Calculated properties

| Compound | Symmetry | System | Functional | Remark | Result |
|---|---|---|---|---|---|
| rupture of the Si–N linkage of Si(NH2)F2–N(SiH3)2 (a molecular model of silicon nitride) on reaction with the F⁻ ion in water | - | 3 additional explicit water molecules, 1 M etchant, associative pathway, not the lowest path found | PBE0-D3(BJ)/SMD//B3LYP-D4 | this method missed its lab check; ωB97M-V's Si-N barriers are far below those from measured etch rates | Gibbs energy of activation at 25 °C taken as the largest increase from the reactants or any preceding minimum 65.0 kJ/mol |
| Pt | Fm-3m, #225 | free-standing 0.93 nm diameter [111] nanowire, 31 atoms in one repeat length | r2SCAN on rescaled PBEsol geometries | this method missed its lab check on elements' work functions | work function Φ 5.36 eV |
| indium gallium oxide (amorphous, 1 In per 5 Ga) | - | O atom (bonded to 3 Ga; 1.78 Å from the defect) at interstitial H (charge +1; as a hydroxyl; nearest metals Ga at 2.3 Å, Ga at 2.6 Å, Ga at 2.6 Å, Ga at 2.7 Å and Ga at 2.9 Å) | LAK on r2SCAN geometries | such values missed their lab check; a learned potential made the glass | ¹⁷O quadrupolar coupling constant C_Q 3.34 MHz |
| the reaction HCOOH* → COOH* + H* on Mo(110) precovered with 5.3 Br per nm² | - | 1.12 nm² cell | rev-vdW-DF2 | the barrier may be too high, as the path starts above the reactants' lowest state; the layer rearranges into a higher form than its reference, and a lower one may exist | carbon-hydrogen distance in the activated complex (bond being broken) 1.49 angstrom; magnitude of the imaginary vibrational wavenumber at the saddle point, slab kept rigid 667 1/cm; q_Bader(ads) at the TS -0.93 e; zero-point energy correction to the forward activation energy -0.14 eV |